With PET-MAD-S 1.6 (machine-learned potential), we obtain for TiNbC₂ (11-20) [R-3m, #166] (d_slab = 4.6 Å) a γ_surf of 3.9 J/m2.
With LAK, we obtain for Cs₂GeCl₆ (111) [Fm-3m, #225] (d_slab = 22.8 Å) (remark: doubtful: it includes the strain energy of another functional's geometry) a γ_surf of 0.1 J/m2.
With PET-MAD-S 1.6 (machine-learned potential), we obtain for HfZr₂N₃ (100) [C2/m, #12] (d_slab = 13.7 Å) a γ_surf of 1.4 J/m2.
With MACE-MPA-0 (machine-learned potential), we obtain for CoPd (11-20) [R-3m, #166] (d_slab = 5.4 Å) a γ_surf of 1.7 J/m2.
With LDA, we obtain for CuPt (110) [P4/mmm, #123] (d_slab = 5.9 Å) (remark: doubtful: it includes the strain energy of another functional's geometry) a γ_surf of 2.3 J/m2.
Calculations on Au₂CuSn₃ (10-10) [P-3m1, #164] (d_slab = 7.4 Å) with PET-OMAD-S (machine-learned potential) yield a γ_surf of 0.7 J/m2.
Calculations on body-centered cubic Mo (111) (d_slab = 6.3 Å) with SCAN (remark: doubtful: it includes the strain energy of another functional's geometry) yield a γ_surf of 3.3 J/m2. Experiment gives Mo (bcc, Im-3m) a mean surface energy of 2.2 J/m².
Calculations on B32 NaIn (001) (d_slab = 3.7 Å) with PBE yield a γ_surf of 0.3 J/m2.
With PBE, we obtain for CaZrCo₄Si₄ (010) [C2/m, #12] (d_slab = 3.8 Å) (remark: doubtful: it includes the strain energy of another functional's geometry) a γ_surf of 2.0 J/m2.
With PBEsol, we obtain for SnMgO₂ (010) [P2₁/m, #11] (d_slab = 7.0 Å) a γ_surf of 0.8 J/m2.
Calculations on ordered PtGe₀.₅Si₀.₅ (010) [Pmc2₁, #26] (d_slab = 18.3 Å) with PBE yield a γ_surf of 1.6 J/m2.
With PBEsol, we obtain for TaNbCN (11-20) [R3m, #160] (d_slab = 7.8 Å) a γ_surf of 3.1 J/m2.